DFT results

[r2SCAN meta-GGA] rock-salt TaC (space group Fm-3m), platinum substitutional on tantalum (remark: not checked against measurements): isotropic principal value of the elastic dipole (positive if it expands the crystal) = 2.5 eV
[DD-r2SCAN] GaP, sulfur substitutional on phosphorus, most stable geometry for each charge state (remark: not checked against measurements): isotropic principal value of the elastic dipole (positive if it expands the crystal) (charge +1, Fermi level at the valence band top) = 1.2 eV